First-principles data

r2SCAN+rVV10 predicts that In₂V₃Cl₈ (P6₃mc) (remark: the magnetic order is undecided) has a largest local moment of 2.43 μ_B, a magnetization of 0.00 T and an energy advantage of parallel spin alignment over the best alternative arrangement of -39 meV per magnetic atom.
r2SCAN gives Ti2N (P-3m1) (remark: the magnetic order is undecided) a largest local moment of 0.11 μ_B, a magnetization of 0.14 T, a magnitude of the spin polarisation P at the Fermi energy of 31 % and an energy advantage of parallel spin alignment over the best alternative arrangement of 3.2 meV per magnetic atom.
r2SCAN gives Sc₆SbSe₄ (Cmcm) (remark: the magnetic order is undecided) a largest local moment of 0.09 μ_B, a magnetization of 0.03 T, a magnitude of the spin polarisation P at the Fermi energy of 6 % and an energy advantage of parallel spin alignment over the best alternative arrangement of 1 meV per magnetic atom.
r2SCAN gives NiRu₃Pt₃ (Pnma) a largest local moment of 0.96 μ_B, a magnetization of 0.00 T, a magnitude of the spin polarisation P at the Fermi energy of 0.00 % and an energy advantage of parallel spin alignment over the best alternative arrangement of -7 meV per magnetic atom.
r2SCAN gives HoCo₂P₂ (I4/mmm) (remark: 4f moments left out; the magnetic order is undecided) a largest local moment of 0.83 μ_B, a magnetization of 0.00 T, a magnitude of the spin polarisation P at the Fermi energy of 0.00 % and an energy advantage of parallel spin alignment over the best alternative arrangement of -3 meV per magnetic atom.
r2SCAN gives ordered NiSe₀.₅S₀.₅ (R3m) a largest local moment of 0.63 μ_B, a magnetization of 0.01 T, a magnitude of the spin polarisation P at the Fermi energy of 9 % and an energy advantage of parallel spin alignment over the best alternative arrangement of -8 meV per magnetic atom.
r2SCAN gives La₁₂Sn₃TcO₂₄ (R3̄) (remark: the magnetic order is undecided) a largest local moment of 3.53 μ_B, a magnetization of 0.08 T and an energy advantage of parallel spin alignment over the best alternative arrangement of 0.0 meV per magnetic atom.
r2SCAN predicts that La₅Ir₂O₁₂ (C2/m) has a largest local moment of 0.60 μ_B, a magnetization of 0.00 T and an energy advantage of parallel spin alignment over the best alternative arrangement of -31 meV per magnetic atom.